DFT results

[r²SCAN] Nb2Ru3Co (space group No. 166), on the lattice of Nb2Fe3Co: average nearest-neighbor distance = 2.558 angstrom, average nearest-neighbor distance at the 6-coordinate Ru site = 2.438 angstrom
[PBEsol] HgCoC4N4Se4 (space group No. 82) (remark: doubtful: it relaxed to a cell whose proportions differ from the given one's by over 8%): magnetic moment = 0.21 μB per atom
[LDA] Ba2MgMoO6 (space group No. 123), P4/mmm order with 33% unlike pairs (remark: doubtful: it includes the strain energy of another functional's geometry): E − E(Fm-3m ordering) = 173.4 meV per atom
[RPA@r2SCAN] YSc2AlN4 (space group No. 8): heat of formation = -1.74 eV atom⁻¹